DFT results

Q: What does DFT (PBEsol) give for tetragonal LiAgB2S4 (I-4, tetragonal)?
A: The electron effective mass m* is 0.45 m₀.

Task: estimate the HSE06 hybrid DFT result for Sr2MgCd3Sb2Bi2 (Cm).
Answer: shortest center-to-vertex distance in the Sr coordination polyhedron 3.369 Å and d_max from Sr to its first coordination shell 3.430 Å

Q: What does HSE06 hybrid DFT give for cubic Rb3CoH6 (Fm-3m, cubic)?
A: The formation energy per atom is -0.24 eV/atom.

Task: estimate the HSE06 hybrid DFT result for trigonal Ta2WSiC4 (P3m1, trigonal) (remark: doubtful: it includes the strain energy of another functional's geometry).
Answer: formation energy per atom 0.18 eV/atom

Task: estimate the PET-OMat-S (machine-learned potential) result for monoclinic Ni3GeS4 (Pc, monoclinic).
Answer: formation energy per atom -0.31 eV/atom

Q: What does DFT (PBEsol) give for tetragonal ordered Nb0.75Ta0.25Co (P4/mmm, tetragonal)?
A: The softest optical mode frequency at q = 0 (negative if unstable) is 69.61 1/cm.

Q: What does rVV10 give for triclinic NiTa2H12 (P-1, triclinic) (remark: without LO-TO splitting)?
A: The highest Γ-point phonon frequency is 1778 1/cm.

Q: What does DFT (PBEsol) give for rhombohedral NaCdF3 (R3c, rhombohedral) (+2% strain along the [11-20] axis, no transverse cell relaxation)?
A: The lowest photon energy hν with α ≥ 10 μm⁻¹ is 4.779 eV, the R at 589 nm is 4.393 %, the real part of the complex refractive index at 589 nm is 1.530, the absorption index k at 589 nm is 0.000, the real part of the complex refractive index at 193 nm is 1.582 and the absorption index k at 193 nm is 0.492.

Q: What does DFT (PBEsol) give for monoclinic CoMn2Ni6 (C2/m, monoclinic)?
A: The mass per unit volume is 9.005 g/cm³, the average nearest-neighbour interatomic distance is 2.440 Å, the a-axis length is 10.60 Å, the unit-cell edge length b is 3.446 Å, the lattice constant c is 5.554 Å and the ∠(a, c) of the conventional cell is 108.7 degrees.

Task: estimate the r2SCAN meta-GGA result for Pb3Sn2BeTe6 (C2/m).
Answer: formation energy per atom -0.28 eV/atom

Task: estimate the mBEEF result for tetragonal Zr2FeRh (P4/mmm, tetragonal) (remark: doubtful: it includes the strain energy of another functional's geometry).
Answer: formation energy per atom -0.59 eV/atom

Q: What does MACE-MPA-0 (machine-learned potential) give for tetragonal ScMn3Cu12 (P4/mmm, tetragonal) (remark: not the ground state)?
A: The formation energy per atom is 0.05 eV/atom.

Q: What does DFT (PBEsol) give for tetragonal La2Ni3MnPb4 (P-4m2, tetragonal) (remark: not the ground state)?
A: The cell volume per atom is 21.7 Å³ per atom.

Task: estimate the TM result for monoclinic Ga2Al6P6BiSb (Cm, monoclinic) (at 1 gigapascals).
Answer: calculated band gap 0.00 eV

Task: estimate the r2SCAN meta-GGA result for ScGa2N3 (Amm2) (on the lattice of ScAl2N3).
Answer: electron effective mass m* 0.20 m₀

Q: What does HSE06 hybrid DFT give for tetragonal LuCuP2 (P4/nmm, tetragonal)?
A: The softest optical mode frequency at q = 0 (negative if unstable) is -240.8 1/cm.